According to r2SCAN+rVV10, C15H15NO2 (space group No. 2) has an electrons per atom (filled shells, N 2p) of 3.3 and a band centre from the valence band top (filled shells, N 2p) of -6.87 eV.
According to r2SCAN+rVV10, EuCdBi2 (space group No. 139) has an electrons per atom (filled shells, Eu 5d) of 1.8, an electrons per atom (filled shells, Eu 4f) of 6.9, a band centre from the Fermi level (filled shells, Eu 4f) of -0.35 eV, an electrons per atom (filled shells, Cd 4d) of 10, a band centre from the Fermi level (filled shells, Cd 4d) of -9.52 eV and an electrons per atom (filled shells, Bi 6s) of 1.7.
At the r2SCAN meta-GGA level, LaLuNi2Al4 (space group No. 38) shows an electrons per atom (filled shells, Lu 4f) of 14, a band centre from the Fermi level (filled shells, Lu 4f) of -5.12 eV, an electrons per atom (filled shells, Ni 3d) of 8.9, a band centre from the Fermi level (filled shells, Ni 3d) of -2.18 eV, an electrons per atom (filled shells, Al 3p) of 2.3 and a band centre from the Fermi level (filled shells, Al 3p) of -2.92 eV.
At the r2SCAN+rVV10 level, KTl2TaCl8 (space group No. 2) shows an electrons per atom (filled shells, K 3p) of 6.0, a band centre from the valence band top (filled shells, K 3p) of -12.23 eV, an electrons per atom (filled shells, Tl 6s) of 1.9, a band centre from the valence band top (filled shells, Tl 6s) of -3.12 eV, an electrons per atom (filled shells, Tl 6p) of 0.8 and an electrons per atom (filled shells, Ta 5d) of 3.2.
At the r2SCAN meta-GGA level, Ti3TaIn2 (space group P4/mmm) shows an electrons per atom (filled shells, In 5p) of 2.5 and a band centre from the Fermi level (filled shells, In 5p) of -2.86 eV.
At the r2SCAN meta-GGA level, rubidium barium orthophosphate (space group No. 62) shows an electrons per atom (filled shells, O 2p) of 5.2 and a band centre from the valence band top (filled shells, O 2p) of -2.06 eV.
At the r2SCAN+rVV10 level, Ag2GeTe3 (space group No. 36) shows an electrons per atom (filled shells, Ag 4d) of 9.9, a band centre from the valence band top (filled shells, Ag 4d) of -4.09 eV, an electrons per atom (filled shells, Ge 4s) of 1.4, a band centre from the valence band top (filled shells, Ge 4s) of -9.70 eV, an electrons per atom (filled shells, Ge 4p) of 2.4 and an electrons per atom (filled shells, Te 5s) of 1.8.
According to r2SCAN meta-GGA, La2Pd5Sn3 (space group Ibam) has an electrons per atom (filled shells, Sn 5s) of 1.4, a band centre from the Fermi level (filled shells, Sn 5s) of -7.88 eV, an electrons per atom (filled shells, Sn 5p) of 2.7 and a band centre from the Fermi level (filled shells, Sn 5p) of -3.03 eV.
At the r2SCAN meta-GGA level, ZnGe14Si17 (space group No. 6) shows an electrons per atom (filled shells, Zn 3d) of 9.9, a band centre from the Fermi level (filled shells, Zn 3d) of -6.89 eV, an electrons per atom (filled shells, Ge 4s) of 1.3, a band centre from the Fermi level (filled shells, Ge 4s) of -9.11 eV, an electrons per atom (filled shells, Ge 4p) of 2.8 and a band centre from the Fermi level (filled shells, Ge 4p) of -3.49 eV.
According to r2SCAN+U, neptunium(III) bromide (space group No. 176) has an electrons per atom (filled shells, Np 6d) of 1.7, an electrons per atom (filled shells, Np 5f) of 4.2, a band centre from the valence band top (filled shells, Np 5f) of -0.39 eV, an electrons per atom (filled shells, Br 4p) of 5.3 and a band centre from the valence band top (filled shells, Br 4p) of -2.39 eV.
According to r2SCAN+rVV10, Tl4US4 (space group No. 12) has an electrons per atom (filled shells, S 3p) of 4.5 and a band centre from the valence band top (filled shells, S 3p) of -2.97 eV.
According to r2SCAN meta-GGA, Ca2Mn2O2SeS (space group Cm) has an electrons per atom (filled shells, S 3p) of 5.3 and a band centre from the valence band top (filled shells, S 3p) of -2.79 eV.
According to r2SCAN meta-GGA, Ti3Fe8Sn (space group R3m) has an electrons per atom (filled shells, Sn 5p) of 3.3 and a band centre from the Fermi level (filled shells, Sn 5p) of -3.98 eV.
At the r2SCAN meta-GGA level, Zr2BiP (space group No. 194) shows an electrons per atom (filled shells, Zr 4d) of 3.2, a band centre from the Fermi level (filled shells, Zr 4d) of -2.53 eV, an electrons per atom (filled shells, Bi 6s) of 1.6, a band centre from the Fermi level (filled shells, Bi 6s) of -11.07 eV, an electrons per atom (filled shells, Bi 6p) of 3.6 and a band centre from the Fermi level (filled shells, Bi 6p) of -2.66 eV.
At the r2SCAN meta-GGA level, NbVAl2 (space group No. 123) shows an electrons per atom (filled shells, Nb 4d) of 4.6, a band centre from the Fermi level (filled shells, Nb 4d) of -2.35 eV, an electrons per atom (filled shells, V 3d) of 3.9, a band centre from the Fermi level (filled shells, V 3d) of -1.65 eV, an electrons per atom (filled shells, Al 3p) of 2.3 and a band centre from the Fermi level (filled shells, Al 3p) of -3.51 eV.
At the r2SCAN meta-GGA level, La4IrAg3 (space group No. 123) shows an electrons per atom (filled shells, Ag 4d) of 9.7 and a band centre from the Fermi level (filled shells, Ag 4d) of -5.09 eV.
According to r2SCAN meta-GGA, NaHg2AcF8 (space group No. 10) has an electrons per atom (filled shells, Hg 5d) of 9.9, a band centre from the valence band top (filled shells, Hg 5d) of -3.47 eV, an electrons per atom (filled shells, Ac 6d) of 0.9, a band centre from the valence band top (filled shells, Ac 6d) of -2.87 eV, an electrons per atom (filled shells, Ac 5f) of 0.4 and a band centre from the valence band top (filled shells, Ac 5f) of -2.41 eV.
According to r2SCAN meta-GGA, CsRbCd2F6 (space group P4/mmm) has an electrons per atom (filled shells, Cs 5p) of 6.0, a band centre from the valence band top (filled shells, Cs 5p) of -5.38 eV, an electrons per atom (filled shells, Rb 4p) of 6.0, a band centre from the valence band top (filled shells, Rb 4p) of -7.97 eV, an electrons per atom (filled shells, Cd 4d) of 9.9 and a band centre from the valence band top (filled shells, Cd 4d) of -5.23 eV.
According to r2SCAN+rVV10, C14H13BClF2N3O (space group No. 2) has an electrons per atom (filled shells, O 2p) of 4.5, a band centre from the valence band top (filled shells, O 2p) of -5.56 eV, an electrons per atom (filled shells, N 2p) of 3.2, a band centre from the valence band top (filled shells, N 2p) of -5.48 eV, an electrons per atom (filled shells, Cl 3p) of 5.0 and a band centre from the valence band top (filled shells, Cl 3p) of -4.40 eV.
According to r2SCAN meta-GGA, Y2Ru3IrGe4 (space group No. 115) has an electrons per atom (filled shells, Ge 4s) of 1.3, a band centre from the Fermi level (filled shells, Ge 4s) of -9.56 eV, an electrons per atom (filled shells, Ge 4p) of 2.8 and a band centre from the Fermi level (filled shells, Ge 4p) of -3.81 eV.
At the r2SCAN meta-GGA level, NiGa3 (space group No. 63) shows an electrons per atom (filled shells, Ni 3d) of 8.9, a band centre from the Fermi level (filled shells, Ni 3d) of -2.45 eV, an electrons per atom (filled shells, Ga 4s) of 1.1, a band centre from the Fermi level (filled shells, Ga 4s) of -6.34 eV, an electrons per atom (filled shells, Ga 4p) of 2.1 and a band centre from the Fermi level (filled shells, Ga 4p) of -4.38 eV.
At the r2SCAN meta-GGA level, Ti2Fe (space group No. 63) shows an electrons per atom (filled shells, Ti 3d) of 3.0, a band centre from the Fermi level (filled shells, Ti 3d) of -1.78 eV, an electrons per atom (filled shells, Fe 3d) of 7.0 and a band centre from the Fermi level (filled shells, Fe 3d) of -1.98 eV.
At the r2SCAN meta-GGA level, V5Rh6Ge (space group Immm) shows an electrons per atom (filled shells, Ge 4p) of 2.9 and a band centre from the Fermi level (filled shells, Ge 4p) of -4.70 eV.
At the r2SCAN meta-GGA level, Zr4Co2In3Sn2 (space group P2/m) shows an electrons per atom (filled shells, In 5p) of 2.2, a band centre from the Fermi level (filled shells, In 5p) of -3.12 eV, an electrons per atom (filled shells, Sn 5s) of 1.3, a band centre from the Fermi level (filled shells, Sn 5s) of -8.06 eV, an electrons per atom (filled shells, Sn 5p) of 2.8 and a band centre from the Fermi level (filled shells, Sn 5p) of -3.36 eV.
At the r2SCAN meta-GGA level, RhAuZn6 (space group No. 69) shows an electrons per atom (filled shells, Rh 4d) of 8.8, a band centre from the Fermi level (filled shells, Rh 4d) of -2.26 eV, an electrons per atom (filled shells, Au 5d) of 9.7, a band centre from the Fermi level (filled shells, Au 5d) of -5.46 eV, an electrons per atom (filled shells, Zn 3d) of 10 and a band centre from the Fermi level (filled shells, Zn 3d) of -7.76 eV.
At the r2SCAN+rVV10 level, C7H3NO6U (space group No. 14) shows an electrons per atom (filled shells, U 6d) of 1.7, a band centre from the valence band top (filled shells, U 6d) of -3.40 eV, an electrons per atom (filled shells, U 5f) of 2.6, a band centre from the valence band top (filled shells, U 5f) of -1.56 eV, an electrons per atom (filled shells, C 2p) of 2.5 and a band centre from the valence band top (filled shells, C 2p) of -4.86 eV.
At the r2SCAN meta-GGA level, BaCaRhIn2 (space group P4/mmm) shows an electrons per atom (filled shells, Ba 5p) of 5.9, a band centre from the Fermi level (filled shells, Ba 5p) of -14.36 eV, an electrons per atom (filled shells, Rh 4d) of 8.6, a band centre from the Fermi level (filled shells, Rh 4d) of -2.45 eV, an electrons per atom (filled shells, In 5s) of 1.4 and a band centre from the Fermi level (filled shells, In 5s) of -5.50 eV.
At the r2SCAN meta-GGA level, Cr3MnPt12 (space group No. 123) shows an electrons per atom (filled shells, Cr 3d) of 4.9, a band centre from the Fermi level (filled shells, Cr 3d) of -2.08 eV, an electrons per atom (filled shells, Mn 3d) of 5.5, a band centre from the Fermi level (filled shells, Mn 3d) of -2.94 eV, an electrons per atom (filled shells, Pt 5d) of 9.0 and a band centre from the Fermi level (filled shells, Pt 5d) of -3.63 eV.
At the r2SCAN meta-GGA level, Mg2Ga5Al2 (space group P-1) shows an electrons per atom (filled shells, Ga 4s) of 1.3, a band centre from the Fermi level (filled shells, Ga 4s) of -5.67 eV, an electrons per atom (filled shells, Ga 4p) of 2.2, a band centre from the Fermi level (filled shells, Ga 4p) of -3.51 eV, an electrons per atom (filled shells, Al 3p) of 2.1 and a band centre from the Fermi level (filled shells, Al 3p) of -4.09 eV.
According to r2SCAN meta-GGA, Ba2Ta2TeO10 (space group No. 61) has an electrons per atom (filled shells, Te 5p) of 1.2, a band centre from the valence band top (filled shells, Te 5p) of -5.18 eV, an electrons per atom (filled shells, O 2p) of 5.0 and a band centre from the valence band top (filled shells, O 2p) of -1.91 eV.
According to r2SCAN meta-GGA, NbCo2B2 (space group P21/m) has an electrons per atom (filled shells, Nb 4d) of 4.1, a band centre from the Fermi level (filled shells, Nb 4d) of -3.11 eV, an electrons per atom (filled shells, Co 3d) of 7.8, a band centre from the Fermi level (filled shells, Co 3d) of -2.31 eV, an electrons per atom (filled shells, B 2p) of 2.6 and a band centre from the Fermi level (filled shells, B 2p) of -4.34 eV.
According to r2SCAN meta-GGA, Zr2RhGe (space group Pmc21) has an electrons per atom (filled shells, Zr 4d) of 2.9, a band centre from the Fermi level (filled shells, Zr 4d) of -2.44 eV, an electrons per atom (filled shells, Rh 4d) of 8.3, a band centre from the Fermi level (filled shells, Rh 4d) of -3.20 eV, an electrons per atom (filled shells, Ge 4s) of 1.3 and a band centre from the Fermi level (filled shells, Ge 4s) of -9.35 eV.